## bare TiN(100) versus amorphous Si3N4 with 4.3 NH2 and 4.3 NH per nm², initial uptake of tricarbonyl(1,3-cyclohexadiene)ruthenium after the inhibitor bis(dimethylamino)dimethylsilane (100 Pa; a full layer wherever it stays), precursor at 10 Pa
transition-state theory on optB88-vdW//r2SCAN+rVV10 (no better than guessing on published processes) results
remark: r2SCAN+rVV10 missed its lab check on sticking probabilities; first steps on ideal surfaces, not a film's selectivity; one patch of a glass that a learned potential made; the slab has a lower form; this approach missed its lab check on selectivity; uptake on TiN(100) is rough
log₁₀(r(TiN(100))/r(Si3N4)), T = 150 °C: -9.8
log₁₀(r(TiN(100))/r(Si3N4)), T = 250 °C: -8.4